Q: What does DFT-r2SCAN give for DyCdGa (P-62m, hexagonal)?
A: The electrons per atom (filled shells, Ga 4p) is 2.9 and the band centre from the Fermi level (filled shells, Ga 4p) is -2.31 eV.

Q: What does r2SCAN+rVV10 give for C12H12Br6N6Re (P-1, triclinic)?
A: The electrons per atom (filled shells, Re 5d) is 5.1, the band centre from the valence band top (filled shells, Re 5d) is -2.64 eV, the electrons per atom (filled shells, C 2p) is 2.6, the band centre from the valence band top (filled shells, C 2p) is -5.16 eV, the electrons per atom (filled shells, N 2p) is 2.6 and the band centre from the valence band top (filled shells, N 2p) is -6.36 eV.

Q: What does DFT-r2SCAN give for SrHfO3 (Cmcm)?
A: The electrons per atom (filled shells, Hf 5d) is 1.8, the band centre from the valence band top (filled shells, Hf 5d) is -2.74 eV, the electrons per atom (filled shells, O 2p) is 5.1 and the band centre from the valence band top (filled shells, O 2p) is -1.68 eV.

Q: What does DFT-r2SCAN give for Y2Ni3PdSi4 (P-4m2, tetragonal)?
A: The electrons per atom (filled shells, Y 4d) is 2.3, the band centre from the Fermi level (filled shells, Y 4d) is -2.88 eV, the electrons per atom (filled shells, Ni 3d) is 8.9, the band centre from the Fermi level (filled shells, Ni 3d) is -2.44 eV, the electrons per atom (filled shells, Pd 4d) is 9.2 and the band centre from the Fermi level (filled shells, Pd 4d) is -4.29 eV.

Q: What does r2SCAN+rVV10 give for CH5S (Cc, monoclinic)?
A: The electrons per atom (filled shells, C 2p) is 3.6, the band centre from the Fermi level (filled shells, C 2p) is -5.20 eV, the electrons per atom (filled shells, H 1s) is 0.6, the band centre from the Fermi level (filled shells, H 1s) is -5.32 eV, the electrons per atom (filled shells, S 3p) is 4.3 and the band centre from the Fermi level (filled shells, S 3p) is -4.10 eV.

Q: What does r2SCAN+rVV10 give for KHPo (Pm, monoclinic)?
A: The electrons per atom (filled shells, K 3p) is 6.0, the band centre from the Fermi level (filled shells, K 3p) is -14.16 eV, the electrons per atom (filled shells, H 1s) is 1.0, the band centre from the Fermi level (filled shells, H 1s) is -7.19 eV, the electrons per atom (filled shells, Po 6p) is 4.7 and the band centre from the Fermi level (filled shells, Po 6p) is -1.34 eV.

Task: estimate the DFT-r2SCAN result for BaCuP2O7 (P-1, triclinic).
Answer: electrons per atom (filled shells, O 2p) 5.1 and band centre from the valence band top (filled shells, O 2p) -3.35 eV

Task: estimate the DFT-r2SCAN result for Zr4AgAuN2 (Amm2).
Answer: electrons per atom (filled shells, N 2p) 4.1 and band centre from the Fermi level (filled shells, N 2p) -5.16 eV

Task: estimate the r2SCAN+U result for MnVO4·H2O (C2/c, monoclinic).
Answer: electrons per atom (filled shells, H 1s) 0.3 and band centre from the valence band top (filled shells, H 1s) -7.26 eV

Task: estimate the DFT-r2SCAN result for cubic rubidium zinc fluoride.
Answer: electrons per atom (filled shells, Rb 4p) 6.0, band centre from the valence band top (filled shells, Rb 4p) -7.56 eV, electrons per atom (filled shells, Zn 3d) 10, band centre from the valence band top (filled shells, Zn 3d) -3.30 eV, electrons per atom (filled shells, F 2p) 5.8 and band centre from the valence band top (filled shells, F 2p) -2.38 eV

Task: estimate the DFT-r2SCAN result for Y2Au2Sn (P4/mbm, tetragonal).
Answer: electrons per atom (filled shells, Y 4d) 2.1, band centre from the Fermi level (filled shells, Y 4d) -2.76 eV, electrons per atom (filled shells, Au 5d) 9.6, band centre from the Fermi level (filled shells, Au 5d) -5.27 eV, electrons per atom (filled shells, Sn 5s) 1.5 and band centre from the Fermi level (filled shells, Sn 5s) -7.50 eV

Q: What does r2SCAN+U give for InGaTiF6 (C2)?
A: The electrons per atom (filled shells, In 5s) is 1.8, the band centre from the valence band top (filled shells, In 5s) is -1.75 eV, the electrons per atom (filled shells, In 5p) is 0.4, the band centre from the valence band top (filled shells, In 5p) is -3.49 eV, the electrons per atom (filled shells, Ga 4s) is 1.7 and the band centre from the valence band top (filled shells, Ga 4s) is -1.73 eV.

Q: What does DFT-r2SCAN give for Sc2Mn3Fe (Cmcm)?
A: The electrons per atom (filled shells, Sc 3d) is 2.0, the band centre from the Fermi level (filled shells, Sc 3d) is -1.44 eV, the electrons per atom (filled shells, Mn 3d) is 5.7, the band centre from the Fermi level (filled shells, Mn 3d) is -2.73 eV, the electrons per atom (filled shells, Fe 3d) is 6.8 and the band centre from the Fermi level (filled shells, Fe 3d) is -2.27 eV.

Task: estimate the DFT-r2SCAN result for RbGd(SeO4)2 (C2/m).
Answer: electrons per atom (filled shells, Se 4p) 1.4, band centre from the valence band top (filled shells, Se 4p) -5.01 eV, electrons per atom (filled shells, O 2p) 4.9 and band centre from the valence band top (filled shells, O 2p) -1.84 eV

Q: What does DFT-r2SCAN give for GdY3O6 (C2, monoclinic)?
A: The electrons per atom (filled shells, Gd 5d) is 1.2, the band centre from the valence band top (filled shells, Gd 5d) is -2.02 eV, the electrons per atom (filled shells, Gd 4f) is 7.1, the band centre from the valence band top (filled shells, Gd 4f) is -1.75 eV, the electrons per atom (filled shells, Y 4d) is 1.2 and the band centre from the valence band top (filled shells, Y 4d) is -2.01 eV.

Q: What does r2SCAN+rVV10 give for BaTe3 (barium tritelluride) (P-421m, tetragonal)?
A: The electrons per atom (filled shells, Ba 5p) is 6.0, the band centre from the valence band top (filled shells, Ba 5p) is -13.15 eV, the electrons per atom (filled shells, Te 5s) is 1.9, the band centre from the valence band top (filled shells, Te 5s) is -10.54 eV, the electrons per atom (filled shells, Te 5p) is 4.5 and the band centre from the valence band top (filled shells, Te 5p) is -2.12 eV.